At the PBE+U level, LiMn₂F₆ (space group P321) shows an atomic volume of 11.9 Å^3/atom. At the DFT (r2SCAN) level, zinc-blende cadmium telluride shows a calculated density of 5.651 g/cm3, a ⟨dNN⟩ of 2.840 Å, a lattice parameter along the a axis of 6.558 Å and a minimum distance from Cd to any other atom of 2.840 Å. As measured, it has a density of 5.849 g/cm³ and a = 6.48 Å (β, cubic). At the CHGNet 0.3.0 (machine-learned potential) level, Ag₂TiMoO₆ (space group P4/mmm) shows an atomic volume of 12.1 Å^3/atom. At the DFT (PBEsol) level, AuCuPd (space group P2/m) (+3.6% shear deformation between [100] and [010]) shows a theoretical electronic band gap of 0.00 eV.